First-principles data

Q: What does DFT-r2SCAN give for Ag6 Pt1 (R3̄m)?
A: The plasma frequency is 6.67 eV, the rms Fermi velocity is 11.0 ×10⁵ m/s, the resistivity times mean free path is 12.7 ×10⁻¹⁶ Ω m², the lowest plasma frequency is 6.45 eV, the highest plasma frequency is 6.78 eV and the resistivity times mean free path along best axis is 12.3 ×10⁻¹⁶ Ω m².

Task: estimate the DFT-r2SCAN result for Ag11 Ba3 (Immm).
Answer: colour CIELAB (L*) 82, colour CIELAB (a*) 0.00, colour CIELAB (b*) 2 and colour CIELAB (C*) 2